Computed values

ωB97M-V//ωB97X-D3(BJ) gives loss of Cl⁺ from gas-phase SiFCl<sub>2</sub>Br⁺ leaving neutral SiFClBr (remark: not checked against measurements) a dissociation energy at 0 K of 6.79 eV.
ωB97M-V//ωB97X-D3(BJ) predicts that the gas-phase dissociation InH3(PMe3)⁺ (in loosely held pieces) → InH2(PMe3)⁺ + H (remark: not checked against measurements) has a dissociation energy at 0 K of 1.45 eV.
ωB97M-V//ωB97X-D3(BJ) predicts that the gas-phase fragmentation of the rearranged RuS<sub>2</sub>⁺ cation to RuS⁺ and atomic sulfur (remark: not checked against measurements; unsure, as CCSD(T) disagrees; spin-contaminated; a ground state's spin is unsure) has a dissociation energy at 0 K of 4.39 eV.
ωB97M-V//ωB97X-D3(BJ) gives loss of F⁺ from gas-phase CH<sub>2</sub>FCHF⁺ leaving neutral CH<sub>2</sub>FCH (parent molecule: 1,2-difluoroethyl radical) (remark: not checked against measurements; a ground state's spin is unsure) a dissociation energy at 0 K of 14.29 eV.
ωB97M-V//ωB97X-D3(BJ) gives the gas-phase dissociation Rh(cod)⁺ → Rh + cod⁺ (cod: 1,5-cyclooctadiene) (remark: not checked against measurements; a ground state's spin is unsure; an atom's spin-orbit lowering may be too small) a dissociation energy at 0 K of 5.33 eV.
ωB97M-V//ωB97X-D3(BJ) gives loss of Br⁺ from gas-phase TeBr<sub>4</sub>⁺ leaving neutral TeBr<sub>3</sub> (remark: not checked against measurements) a dissociation energy at 0 K of 4.21 eV.
ωB97M-V//ωB97X-D3(BJ) gives the gas-phase dissociation [(GaH3)2]⁻ (rearranged) → GaH3⁻ + GaH3 (remark: not checked against measurements) a dissociation energy at 0 K of 1.37 eV.
ωB97M-V//ωB97X-D3(BJ) predicts that the gas-phase dissociation CF3C≡CF⁻ → CF3CC⁻ + F (parent molecule: tetrafluoropropyne) (remark: not checked against measurements) has a dissociation energy at 0 K of 2.43 eV.
ωB97M-V//ωB97X-D3(BJ) gives the gas-phase dissociation Ga(acac)⁻ → Ga + acac⁻ (acac: acetylacetonato) (remark: not checked against measurements) a dissociation energy at 0 K of 1.75 eV.
ωB97M-V//ωB97X-D3(BJ) gives the gas-phase dissociation SiI(NMe2)⁺ → Si(NMe2) + I⁺ (remark: not checked against measurements) a dissociation energy at 0 K of 5.04 eV.
ωB97M-V//ωB97X-D3(BJ) gives the RuH + PF<sub>3</sub>⁺ product channel in the gas-phase dissociation of RuH(PF<sub>3</sub>)⁺ (remark: not checked against measurements) a dissociation energy at 0 K of 5.57 eV.
ωB97M-V//ωB97X-D3(BJ) gives the gas-phase dissociation Ta(NEt)I3⁻ → TaI3 + NEt⁻ (remark: not checked against measurements; a ground state's spin is unsure) a dissociation energy at 0 K of 7.78 eV.
ωB97M-V//ωB97X-D3(BJ) predicts that the gas-phase dissociation Ga(OMe)⁺ → Ga⁺ + OCH3 (remark: not checked against measurements) has a dissociation energy at 0 K of 1.02 eV.
ωB97M-V//ωB97X-D3(BJ) predicts that the gas-phase dissociation Zr(NMe2)2⁻ → Zr(NMe2) + NMe2⁻ (remark: not checked against measurements; a ground state's spin is unsure) has a dissociation energy at 0 K of 3.64 eV.
ωB97M-V//ωB97X-D3(BJ) gives the IrH + PF<sub>3</sub>⁺ product channel in the gas-phase dissociation of IrH(PF<sub>3</sub>)⁺ (remark: not checked against measurements; unsure, as CCSD(T) disagrees; includes a large, rough spin-orbit shift) a dissociation energy at 0 K of 5.60 eV.
ωB97M-V//ωB97X-D3(BJ) predicts that the gas-phase reaction MoCl<sub>3</sub>Br<sub>2</sub>⁻ → MoCl<sub>2</sub>Br<sub>2</sub>⁻ + Cl (remark: not checked against measurements) has a dissociation energy at 0 K of 3.13 eV.
ωB97M-V//ωB97X-D3(BJ) predicts that the RhI(CO)<sub>2</sub> + CO⁺ product channel in the gas-phase dissociation of RhI(CO)<sub>3</sub>⁺ (remark: not checked against measurements) has a dissociation energy at 0 K of 7.03 eV.
ωB97M-V//ωB97X-D3(BJ) predicts that the gas-phase dissociation SiH2(NHtBu)⁻ → SiH(NHtBu) + H⁻ (remark: not checked against measurements) has a dissociation energy at 0 K of 2.43 eV.
ωB97M-V//ωB97X-D3(BJ) predicts that the dissociation of gaseous Mo(CO)₅(PF₃)⁻ into Mo(CO)₄(PF₃)⁻ and CO (remark: not checked against measurements) has a dissociation energy at 0 K of 0.09 eV.
ωB97M-V//ωB97X-D3(BJ) predicts that the gas-phase dissociation YCl2(OEt)⁺ → YCl(OEt) + Cl⁺ (remark: not checked against measurements) has a dissociation energy at 0 K of 8.83 eV.
ωB97M-V//ωB97X-D3(BJ) predicts that the unimolecular decomposition MnOCl⁻ → Cl⁻ + MnO in vacuum (remark: not checked against measurements) has a dissociation energy at 0 K of 2.89 eV.
ωB97M-V//ωB97X-D3(BJ) predicts that the gas-phase dissociation SnMeF⁻ → SnF⁻ + CH3 (remark: not checked against measurements) has a dissociation energy at 0 K of 2.26 eV.
ωB97M-V//ωB97X-D3(BJ) gives the gas-phase dissociation Co(MeCp)(CO)⁺ → Co(MeCp)⁺ + CO (remark: not checked against measurements; a ground state's spin is unsure) a dissociation energy at 0 K of 1.31 eV.
ωB97M-V//ωB97X-D3(BJ) predicts that the gas-phase dissociation Ni(acac)2⁻ → Ni(acac) + acac⁻ (acac: acetylacetonato) (remark: not checked against measurements; the double hybrid and the other functionals disagree) has a dissociation energy at 0 K of 1.97 eV.